Crystal	Symmetry	measured	Theory	Result
Nb8Ga	Fmmm	-	DFT-HSE06	near-Fermi-level density of states (DOS, window half-width ≈ 0.2 eV) 0.692 states/eV per atom
In8P4As3Sb	P3m1	-	DFT-PBEsol	formation energy per atom -0.2 eV atom⁻¹
Ag2PbSiS2Se2	C2	-	MGGAC	calculated energy band gap 1.3 eV
palladium diphosphide	C2/c	density 5.631 g/cm³ (NiP2 type, calculated from the unit cell)	DFT-HSE06	lattice parameter a 6.873 Å; unit-cell parameter b 5.831 Å; lattice constant c 5.859 Å; ρ_calc 5.585 g/cm3; nearest-neighbor distance averaged over all atoms 2.247 Å; conventional unit-cell parameter β 121.5 degrees